{"compound": "intermetallic MnRhAl2", "space_group": "No. 123", "method": "r2SCAN meta-GGA", "shear elastic modulus [GPa]": 95, "Young's modulus [GPa]": 229}
{"compound": "iron oxide Fe4O7", "space_group": "No. 15", "method": "r²SCAN+U", "shear elastic modulus [GPa]": 70, "Young's modulus [GPa]": 178}